Calculated properties

compound; symmetry; functional; nearest-neighbour Pt–Pt distance [Å]; shortest Ti–Pt bond length [Å]; shortest V–Pt bond length [Å]
tetragonal TiVPt6; P4/mmm; r2SCAN meta-GGA; 2.76; 2.76; 2.77